1. Na₆CaLaTe₂ (sodium calcium lanthanum telluride) (P4/nmm): DFT (r2SCAN) mass per unit volume 2.55 g cm⁻³, energy above the convex hull of competing phases 59 meV atom⁻¹, cohesive energy 2.40 eV per atom, density of states at the Fermi level 0.45 per eV per atom
2. Sr₄GeSiB₄O₁₄ (P1): DFT (r2SCAN) mass per unit volume 4.16 g cm⁻³, energy above the convex hull of competing phases 15 meV atom⁻¹, cohesive energy 6.24 eV per atom
3. NiV₂O₆ (nickel vanadium oxide) (C2/c): r²SCAN+U mass per unit volume 3.61 g cm⁻³, energy above the convex hull of competing phases 1 meV atom⁻¹
4. Zr₄Si₇ (zirconium silicide) (P4̄m2): DFT (r2SCAN) mass per unit volume 5.01 g cm⁻³, energy above the convex hull of competing phases 2 meV atom⁻¹, cohesive energy 5.75 eV per atom, density of states at the Fermi level 0.24 per eV per atom
5. AgInTe₂ (silver indium telluride) (I4̄2d): r²SCAN+rVV10 mass per unit volume 5.93 g cm⁻³, energy above the convex hull of competing phases -20 meV atom⁻¹, cohesive energy 3.03 eV per atom; vs experiment: density 6.12 g/cm³ (chalcopyrite, X-ray), cohesive energy 2.68 eV per atom (heat of atomization)
6. C₇H₁₀BN₃ (Cc): r²SCAN+D4 mass per unit volume 1.20 g cm⁻³
7. Ca₃LaIr intermetallic (Cmcm): DFT (r2SCAN) mass per unit volume 4.21 g cm⁻³, energy above the convex hull of competing phases 53 meV atom⁻¹, cohesive energy 3.76 eV per atom, density of states at the Fermi level 0.87 per eV per atom
8. K₆ThB₄₈ (potassium thorium boride) (Pm3̄m): DFT (r2SCAN) mass per unit volume 2.79 g cm⁻³, energy above the convex hull of competing phases 31 meV atom⁻¹, cohesive energy 5.73 eV per atom, density of states at the Fermi level 0.13 per eV per atom
9. CdTe (cadmium telluride) (Pm3̄n): r²SCAN+rVV10 mass per unit volume 4.60 g cm⁻³, energy above the convex hull of competing phases 153 meV atom⁻¹, cohesive energy 2.28 eV per atom; vs experiment: CdTe (phase not stated): density 5.87 g/cm³ (4 K); CdTe (zincblende, F-43m): cohesive energy 2.08 eV per atom
10. SrBr2·6H2O (P321): r²SCAN+rVV10 mass per unit volume 2.52 g cm⁻³, cohesive energy 3.67 eV per atom; vs experiment: density 2.386 g/cm³ (hexagonal, 298 K)
11. kagome Fe₃Sn₂ (R3̄m): DFT (r2SCAN) mass per unit volume 8.19 g cm⁻³, energy above the convex hull of competing phases 70 meV atom⁻¹, cohesive energy 4.03 eV per atom, density of states at the Fermi level 0.53 per eV per atom
12. Cr6AlSi2B6 (Cmmm): DFT (r2SCAN) mass per unit volume 5.70 g cm⁻³, energy above the convex hull of competing phases 26 meV atom⁻¹, density of states at the Fermi level 0.26 per eV per atom